Simulation summary

Calculations on an As dopant on a N site paired with a P dopant on a N site in wurtzite GaN (P6₃mc) (charge 0) with r2SCAN meta-GGA yield a Bader charge of one Ga atom 1.5 Å from the defect center of 1.21 e, an avg. Bader charge (2 Ga sites, 2.7 Å from defect center) of 1.44 e, an avg. Bader charge (2 Ga sites, 2.8 Å from defect center) of 1.43 e, a Bader charge of one N atom 3.6 Å from the defect center of -1.61 e, an avg. Bader charge (2 Ga sites, 3.6 Å from defect center) of 1.63 e and an avg. Bader charge (2 Ga sites, 3.7 Å from defect center) of 1.42 e.